First-principles data

Q: What does r2SCAN give for interstitial W at the perfect 60° dislocation in Si (Fd-3m) (Burgers vector 1/2⟨110⟩, line along ⟨110⟩, glide plane (111), core structure: glide set, with a 5/7 ring and its core atoms paired along the line, one defect per 15.4 Å of line)?
A: The nearest-neighbor distance of W in bulk, q = 0 is 2.44 Å, the Lowdin charge of W, bulk defect in charge state 0 is 0.04 e and the relaxation volume Ω_rel in the bulk for charge state 0 is 2.5 Å^3.